Compound & Space group & Case & Theory & Result \\
\hline
Zn5S3SeTe & Imm2, no. 44 & biaxial ε∥ = -1%, (001) plane & PBEsol & CBM effective mass 0.13 m₀ \\
cubic ZrOS & - & - & HSE06@PBE & computed Eg^dir 4.481 eV \\